Relaxed structures from a DFT study of the etch step (*N)2(*NH)GaF → the surface without it + GaF(g) (GaF leaving; once the site has reacted with 1 HF) on bare GaN(10-10)

They can include metastable forms, forms that only their symmetry keeps from distorting, and reference structures, such as a clean host or a free molecule. Many lattices were held, and may come from another functional. Learned potentials proposed many of the starting structures, and made any amorphous part.

A slab (1 F, 48 Ga, 1 H and 48 N atoms), relaxed in r2SCAN+rVV10 with the first 48 atoms held:
98
Lattice="10.8451 0 0 -4.9375 9.0948 0 0 0 25" pbc="T T F"
N 8.517 0.959 6
N 0.464 2.475 6
N 3.256 3.991 6
N 6.048 5.507 6
N -2.005 7.022 6
N 0.787 8.538 6
Ga 1.319 0.9 6.248
Ga 4.111 2.416 6.248
Ga 6.903 3.932 6.249
Ga -1.15 5.448 6.248
Ga 1.642 6.963 6.248
Ga 4.434 8.479 6.248
Ga 6.825 0.746 6.797
Ga -1.228 2.262 6.797
Ga 1.564 3.777 6.797
Ga 4.356 5.293 6.797
Ga -3.697 6.809 6.797
Ga -0.904 8.325 6.797
N 3.105 0.939 6.881
N 5.897 2.455 6.882
N -2.155 3.97 6.882
N 0.637 5.486 6.881
N 3.429 7.002 6.881
N -4.624 8.518 6.881
N 7.118 0.207 8.729
N -0.935 1.723 8.729
N 1.857 3.238 8.729
N 4.649 4.754 8.729
N -3.404 6.27 8.729
N -0.612 7.786 8.729
Ga -0.011 0.02 8.779
Ga 2.781 1.536 8.779
Ga 5.574 3.052 8.779
Ga -2.48 4.567 8.779
Ga 0.313 6.083 8.779
Ga 3.105 7.599 8.779
N 1.699 0.199 9.649
Ga 8.215 1.515 9.622
N 4.491 1.715 9.649
Ga 0.163 3.03 9.622
N 7.283 3.232 9.65
Ga 2.955 4.546 9.622
N -0.77 4.747 9.649
Ga 5.747 6.062 9.622
N 2.023 6.262 9.649
Ga -2.306 7.577 9.622
N 4.815 7.778 9.649
Ga 0.486 9.093 9.622
Ga 1.385 0.735 11.512
N 8.509 0.943 11.472
Ga 4.203 2.261 11.52
N 0.455 2.451 11.461
Ga 6.983 3.819 11.535
N 3.293 3.99 11.456
Ga -1.12 5.317 11.467
N 6.06 5.536 11.48
Ga 1.727 6.868 11.476
N -2.01 7.031 11.472
Ga 4.52 8.326 11.542
N 0.771 8.554 11.474
Ga 9.576 2.311 12.331
Ga 1.568 3.785 12.266
N 0.64 5.475 12.267
Ga 6.804 0.77 12.367
N 3.07 0.954 12.432
N 5.895 2.49 12.438
Ga 4.367 5.327 12.353
Ga -0.949 8.332 12.425
N -2.147 4.027 12.457
Ga -3.655 6.828 12.479
N 3.381 7.015 12.483
N -4.627 8.54 12.472
Ga 0.286 6.073 14.009
N 1.926 3.283 14.1
N 9.818 1.703 14.154
N -0.529 7.728 14.201
N 7.123 0.19 14.292
Ga 2.825 1.543 14.304
N 4.665 4.761 14.269
N -3.37 6.239 14.267
Ga 5.834 9.089 14.348
Ga 5.596 3.037 14.377
Ga -2.466 4.602 14.421
Ga 3.117 7.608 14.412
Ga 2.904 4.672 14.819
Ga 5.296 0.096 14.871
Ga 8.097 1.697 14.891
Ga 5.763 6.223 14.902
Ga 0.285 2.811 14.972
N 4.486 1.706 15.162
N 7.281 3.276 15.225
N -0.553 4.629 15.232
N 4.806 7.759 15.219
N 1.278 0.983 15.347
N 1.903 6.2 15.27
H 1.536 0.543 16.228
Ga 0.461 5.653 16.455
F 0.373 6.036 18.148

A slab (1 F, 48 Ga, 1 H and 48 N atoms), relaxed in r2SCAN+rVV10 with the first 48 atoms held:
98
Lattice="10.8451 0 0 -4.9375 9.0948 0 0 0 25" pbc="T T F"
N 8.517 0.959 6
N 0.464 2.475 6
N 3.256 3.991 6
N 6.048 5.507 6
N -2.005 7.022 6
N 0.787 8.538 6
Ga 1.319 0.9 6.248
Ga 4.111 2.416 6.248
Ga 6.903 3.932 6.249
Ga -1.15 5.448 6.248
Ga 1.642 6.963 6.248
Ga 4.434 8.479 6.248
Ga 6.825 0.746 6.797
Ga -1.228 2.262 6.797
Ga 1.564 3.777 6.797
Ga 4.356 5.293 6.797
Ga -3.697 6.809 6.797
Ga -0.904 8.325 6.797
N 3.105 0.939 6.881
N 5.897 2.455 6.882
N -2.155 3.97 6.882
N 0.637 5.486 6.881
N 3.429 7.002 6.881
N -4.624 8.518 6.881
N 7.118 0.207 8.729
N -0.935 1.723 8.729
N 1.857 3.238 8.729
N 4.649 4.754 8.729
N -3.404 6.27 8.729
N -0.612 7.786 8.729
Ga -0.011 0.02 8.779
Ga 2.781 1.536 8.779
Ga 5.574 3.052 8.779
Ga -2.48 4.567 8.779
Ga 0.313 6.083 8.779
Ga 3.105 7.599 8.779
N 1.699 0.199 9.649
Ga 8.215 1.515 9.622
N 4.491 1.715 9.649
Ga 0.163 3.03 9.622
N 7.283 3.232 9.65
Ga 2.955 4.546 9.622
N -0.77 4.747 9.649
Ga 5.747 6.062 9.622
N 2.023 6.262 9.649
Ga -2.306 7.577 9.622
N 4.815 7.778 9.649
Ga 0.486 9.093 9.622
Ga 1.385 0.734 11.512
N 8.51 0.942 11.471
Ga 4.203 2.26 11.52
N 0.455 2.45 11.462
Ga 6.983 3.818 11.536
N 3.293 3.989 11.457
Ga -1.119 5.316 11.467
N 6.06 5.535 11.48
Ga 1.726 6.866 11.476
N -2.011 7.03 11.472
Ga 4.521 8.325 11.541
N 0.772 8.552 11.475
Ga 9.577 2.309 12.331
Ga 1.568 3.785 12.266
N 0.639 5.475 12.27
Ga 6.805 0.768 12.365
N 3.07 0.952 12.433
N 5.895 2.487 12.438
Ga 4.368 5.326 12.353
Ga -0.949 8.331 12.424
N -2.147 4.025 12.456
Ga -3.655 6.826 12.48
N 3.381 7.013 12.482
N -4.626 8.539 12.474
Ga 0.284 6.074 14.013
N 1.927 3.28 14.1
N 9.816 1.7 14.153
N -0.53 7.727 14.199
N 7.123 0.187 14.29
Ga 2.825 1.54 14.304
N 4.668 4.759 14.269
N -3.367 6.236 14.267
Ga 5.835 9.087 14.347
Ga 5.597 3.034 14.376
Ga -2.466 4.598 14.42
Ga 3.118 7.605 14.409
Ga 2.908 4.669 14.817
Ga 5.296 0.093 14.87
Ga 8.096 1.693 14.892
Ga 5.766 6.221 14.903
Ga 0.285 2.805 14.972
N 4.486 1.704 15.162
N 7.282 3.273 15.227
N -0.55 4.624 15.231
N 4.807 7.756 15.218
N 1.276 0.983 15.349
N 1.905 6.196 15.268
H 1.531 0.547 16.233
Ga 0.487 5.615 16.459
F 0.463 5.895 18.174
